Computed values

[r²SCAN+rVV10] adsorbate-free InP(001)-2×4 with mixed dimers, reaction SbH3(g) → SbH2* + H* (dissociative adsorption; SbH2 goes to the In atom and H to the P atom) at the two atoms of one dimer (bare In and bare P), 2.77 nm² cell: saddle-point distance R(Sb···In) of the bond formed in the reaction = 3.28 Å, saddle-point distance R(H···P) of the bond formed in the reaction = 1.62 Å, TS bond length of the scissile Sb-H bond = 2.19 Å, lower limit on ν_i of the TS imaginary mode = 535 1/cm